| Formula | Case | Functional | Remark | Transition level above valence band of 4H-SiC (+2/0) [eV] |
|---|---|---|---|---|
| an O vacancy near the interface of SiO2 on 4H-SiC(11-20) | 2.2 Å into the amorphous SiO2 from interface 2, at a site bonded to 2 Si | TASK | one site in one model; one charge is only metastable; not converged with the cell's size; the same calculation in HSE06 missed its lab check | -0.80 |